[r2SCAN meta-GGA] orthorhombic Ti3WMo2B4 [#38]: volume = 11.3 Å³/atom
[r2SCAN+rVV10] monoclinic Mg2Ge3O8 [#12]: density = 4.91 g/cm³, energy above competing phases = 39 meV/atom, cohesive energy = 5.22 eV/atom
[r2SCAN meta-GGA] orthorhombic Cu2ZnSnSe2S2 [#42], (0 0 1) facet: surface energy = 0.37 J/m2
[r2SCANh] monoclinic La24Ga7VO48 [#8]: formation energy = -3.39 eV/atom
[r2SCAN+rVV10] 1T-GeTe2 [#164]: volume = 28.3 Å³/atom
[r2SCAN+rVV10] ZnIn4P4S [R3m]: shear modulus = 33 GPa, Young's modulus = 85 GPa
[HSE06 hybrid DFT] triclinic Cu2ZnSiSeS3 [#1]: calculated band gap = 2.73 eV
[G₀W₀@r2SCAN (with r2SCAN's spin-orbit coupling added)] trigonal Ag2MgTe2 [#164]: calculated least direct gap by G0W0 with spin-orbit coupling = 1.38 eV, calculated excess of the least direct gap over the band gap by G0W0 with spin-orbit coupling = 0.00 eV
[r2SCAN+rVV10] tetragonal ZrTiPd [#129]: magnetic moment = 0.00 μB/atom
[r2SCAN meta-GGA] TiV2N [I4/mmm]: magnetic moment = 0.00 μB/atom
[r2SCAN meta-GGA] Ba5(PO4)3Cl [P63/m], (10-11) surface: surface energy = 0.64 J/m2
[r2SCAN meta-GGA] orthorhombic GdRu2Si [#63]: volume = 16.7 Å³/atom
[r2SCAN+rVV10] monoclinic KV2Te3 [#11], (1 0 -2) facet: surface energy = 0.65 J/m2
[r2SCAN meta-GGA] cubic BiPdTe [#198], (1 0 0) facet: work function = 4.50 eV
[r2SCAN+rVV10] Ta2PtSe7 [C2/m], (100) surface: work function = 5.22 eV
[r2SCAN meta-GGA] orthorhombic Ho3Ni2Sn3 [#63] (remark: 4f moments left out): magnetic moment = 0.00 μB/atom
[r2SCAN meta-GGA] InWO4 [P-1] (remark: with spin-orbit coupling): energy above competing phases = 31 meV/atom
[r2SCAN+rVV10] RhGeTe4 [P2/m]: density = 7.52 g/cm³, energy above competing phases = 25 meV/atom, cohesive energy = 3.57 eV/atom, states at Fermi level = 0.37 per eV per atom
[r2SCAN meta-GGA] triclinic MnHf15O32 [#1], (1 -1 1) facet: surface energy = 1.53 J/m2
[RPBE] HfMoSi [Pnma], (101) surface (remark: on (101), next to Hf and Mo): barrier to splitting adsorbed N2 in RPBE = 1.05 eV, transition-state energy for splitting N2 in RPBE = -0.454 eV
[r2SCAN meta-GGA] Tb3Ni6Ge2 [Im-3m]: shear modulus = 68 GPa, Young's modulus = 173 GPa
[BEEF-vdW] triclinic Ag4Zn3Al2 [#2]: density = 7.51 g/cm³, energy above competing phases = 12 meV/atom, states at Fermi level = 0.25 per eV per atom
[r2SCAN meta-GGA] trigonal Ti6O [#163]: surface energy of the lowest termination of the easiest face = 2.05 J/m², work function of the lowest termination of the easiest face = 4.04 eV
[r2SCAN meta-GGA] tetragonal Zr4CuGe [#124], (2 1 1) facet: work function = 3.96 eV
[r2SCAN meta-GGA] orthorhombic La3Co2Al3 [#63]: magnetic moment = 0.26 μB/atom
[r2SCAN meta-GGA] KPd2Se3 [P-3m1]: shear modulus = 12 GPa, Young's modulus = 30 GPa
[r2SCANh] monoclinic Zn15BO16 [#8]: density = 5.71 g/cm³, energy above competing phases = 52 meV/atom
[r2SCAN meta-GGA] orthorhombic Na3Sr2TaO6 [#70], neutral oxygen-site vacancy (V_O): change of the net moment by a vacancy = 0.00 μB
[G₀W₀@r2SCAN] Al2S3 [R-3c]: calculated least direct gap by G0W0 with spin-orbit coupling = 4.17 eV, calculated excess of the least direct gap over the band gap by G0W0 with spin-orbit coupling = 0.31 eV
[r2SCAN+rVV10] orthorhombic Bi3AlS6 [#36]: formation energy = -0.62 eV/atom
[r2SCAN+rVV10] K2SeO3 [P-3]: shear modulus = 14 GPa, Young's modulus = 37 GPa
[r2SCAN meta-GGA] Pb3O4 [P42/mbc]: electronic permittivity by r2SCAN = 5.26